Calculated properties

Within DFT-r2SCAN, tetragonal PdVTi$_2$ in #131 is found to have a density of 6.85 g cm⁻³, a signed distance to the hull of all other phases (positive above) of 66 meV atom⁻¹, an energy of cohesion of 4.82 eV per atom and a DOS(E$_F$) of 1.09 per eV per atom.

Within r2SCAN+rVV10, orthorhombic Y$_2$Te$_5$ in #63 is found to have a cell volume per atom of 29.7 Å³/atom.

a (310)-oriented monoclinic Zr$_8$C$_2$N$_3$ surface in #12 was studied in DFT-r2SCAN, where its surface energy equals 2.18 J/m^2.

tetragonal Sr$_8$P$_5$F in #82 was studied in r2SCAN+rVV10, where its density equals 3.78 g cm⁻³, its signed distance to the hull of all other phases (positive above) equals 49 meV atom⁻¹ and its energy of cohesion equals 4.00 eV per atom.

Within DFT-r2SCAN, monoclinic Bi$_5$Se$_5$S$_2$ in #12 is found to have a density of 7.21 g cm⁻³, a signed distance to the hull of all other phases (positive above) of 65 meV atom⁻¹, an energy of cohesion of 2.85 eV per atom and a DOS(E$_F$) of 0.24 per eV per atom.

Within DFT-r2SCAN, a (110)-oriented β-MoMgO$_4$ surface in #12 is found to have a surface energy of 0.32 J/m^2.

Within r2SCAN, against HSE06's band edges, interstitial selenium in dolomite-type SrSnB$_2$O$_6$ in #148 is found to have a donor level below the CBM of 3.77 eV, an acceptor level above the VBM of 3.71 eV and a deepest defect transition level, from the nearer of the VBM and CBM of 2.06 eV.

Within r2SCAN+D4, SmSI-type HfNCl is found to have a G of 24 GPa and a modulus of elasticity of 62 GPa.